[HSE06 on r2SCAN geometries] amorphous InGaZnO4 cooled from the melt at 3 K/ps, Zn atom (bonded to 4 O at 1.94 to 2.15 Å), quenched structure 8, no defects (remark: such values missed their lab check; a learned potential made the glass): ⁶⁷Zn quadrupole coupling constant (C_Q) = 34.3 MHz
[r2SCAN meta-GGA] Cl-modified Ru(0001) (5.3 Cl nm⁻² added to the bare surface), recoil ejection of Cl from the surface, primary knock-on atom Cl in the topmost position, 3 Cl–Ru bonds to the slab, directed along the normal toward vacuum, 0.76 nm² cell, 0 K: mean length of its Cl-Ru bonds to the surface (before the kick) = 2.49 Å, pre-kick Bader charge of the kicked Cl = -0.46 e, mean Bader charge ⟨q_Ru⟩ of its bonding partners before the recoil = 0.11 e
[transition-state theory on HSE06-D3(BJ)//r2SCAN+rVV10] amorphous SiO2 with 4.1×10¹⁴ OH/cm², tris(dimethylamino)silane adsorbed, in-plane cell area 1.45 nm² (remark: not checked against measurements; one patch of a glass that a learned potential made; the slab has a lower form): Arrhenius activation energy of molecular desorption at 250 °C = 1.23 eV, log10(k_des/s⁻¹) for molecular desorption at 150 °C = 5.2, log10(k_des/s⁻¹) for molecular desorption at 250 °C = 8.0, log10(k_des/s⁻¹) for molecular desorption at 350 °C = 9.9, log10(k_des/s⁻¹) for molecular desorption at 450 °C = 11.2
[DD-PBE0 on HSE06 geometries] diamond cubic silicon, C at an interstitial site, charge -1, spin 1/2, about Cs symmetry, nucleus: Si with 4 Si at 2.36 to 2.44 Å, 5.72 Å from the atom with the most spin (remark: the isotropic part lacks core polarization): ²⁹Si isotropic hyperfine coupling constant = -70.4 MHz, ²⁹Si dipolar hyperfine coupling T (A∥ = a_iso + 2T) = -3.62 MHz
[transition-state theory on HSE06-D3(BJ)//r2SCAN+rVV10] amorphous HfO2 with 6.7×10¹⁴ OH/cm², reaction O-H* + HfI4 → O-HfI3* + HI at a full inhibitor layer of butanethiol (bound by BuSH + OH* → C4H9S* + H2O; 3.3 per nm²), 1.19 nm² supercell, gas pressure 10 Pa (remark: not checked against measurements; one patch of a glass that a learned potential made; with estimated vibrations): log10 of the net rate per site in s⁻¹ at 150 °C, ignoring competing reactions = -4.6, log10 of the net rate per site in s⁻¹ at 250 °C, ignoring competing reactions = -1.3, log10 of the net rate per site in s⁻¹ at 350 °C, ignoring competing reactions = -0.2
[optB88-vdW//rev-vdW-DF2] atomic N adsorbate/W(110) system (remark: the same calculation in rev-vdW-DF2 missed its lab check): reaction energy of formation from gaseous NH3 and gaseous H2 = -1.12 eV
[harmonic transition-state theory on RPBE//rev-vdW-DF2] HCOO* dissociation to HCO* + O* at the (110) surface of molybdenum: log10 k_fwd (s⁻¹) at 200 °C = 11.4, log10 k_fwd (s⁻¹) at 300 °C = 11.7, log10 k_fwd (s⁻¹) at 400 °C = 12.0, common logarithm of the rate constant of the back reaction in s⁻¹ per site, at 300 °C and unit coverages = -1.5
[PBEsol on rescaled r2SCAN geometries (VASP)] silicon carbide [No. 186], vanadium substituting for silicon at a (0001) quadruple Shockley-type stacking fault, (4,4) in Zhdanov notation,, 4H structure, Zhdanov symbol written toward the silicon face, +1 charge state, energy zero at its cubic site in the bulk on the lower-energy side of the polar stacking fault (remark: not checked against measurements; uncertain by about 0.01 eV from the potential step across the fault): E_site (hexagonal stacking, 0.9 Å from the fault midplane toward the anion face) = 0.105 eV, E_site at d = 1.6 Å from the fault center (cation-face side, cubic layer) = 0.130 eV, site energy at 3.5 Å from the fault center toward the anion face (cubic stacking) = 0.057 eV